orthorhombic Sc5SbAs4 (No. 71) by DFT-HSE06 -> electronic DOS in a window of about ±0.2 eV centered on the Fermi energy 0.095 states/eV per atom
cubic Cu3AuN (No. 221) by PET-OMAD-S (machine-learned potential) -> mean atomic volume 11.7 Å^3/atom
monoclinic Cs2Hg2Br2ICl3 (No. 6) by DFT-r2SCAN -> mean atomic volume 40.9 Å^3/atom
cubic Ti3GaC (No. 221) by SG4 -> mean atomic volume 14.0 Å^3/atom
2H-tin(IV) sulfide (No. 164), +0.75% shear strain between [1-100] and [0001] by r2SCAN+D3(BJ) -> energy relative to the unstrained structure 0.038 meV per atom, shear component of the stress tensor 0.069 GPa
CaZrSb2 (R3m) by DFT-PBEsol -> mean atomic volume 27.5 Å^3/atom
orthorhombic Al2PBi (No. 26) by DFT-PBEsol -> B0 61 GPa
hexagonal Li6InSn (No. 187) by DFT-HSE06 -> electronic DOS in a window of about ±0.2 eV centered on the Fermi energy 0.347 states/eV per atom
zinc-blende CdTe (F-43m) by DFT-r2SCAN -> calculated minimum direct band gap 1.157 eV; vs experiment: band gap = 1.5 eV (bulk)
tetragonal NbTiN (No. 129) by HSE12+SOC -> calculated Eg 0.00 eV
trigonal Sc3Sb2Se (No. 164), on the lattice of Y3Sb2Se by DFT-HSE06 -> calculated Eg 0.00 eV
MnNi2CuN (P4/mmm) by DFT-HSE06 (remark: not the ground state) -> electronic DOS in a window of about ±0.2 eV centered on the Fermi energy 0.153 states/eV per atom, spin polarisation of the electronic states near the Fermi level -29.63 %, largest atomic spin magnetic moment 3.662 μB
orthorhombic CoPS (cobalt phosphosulfide) (No. 31) by DFT-HSE06 -> mean atomic volume 13.3 Å^3/atom
rhombohedral Ca2MgZn3 (No. 166) by DFT-HSE06 -> B0 39 GPa
monoclinic AgAl5 (No. 10) by DFT-r2SCAN -> mean atomic volume 16.2 Å^3/atom
monoclinic Rb2CsKAg4Se4 (No. 12) by DFT-r2SCAN -> electron effective mass m* 0.10 m_e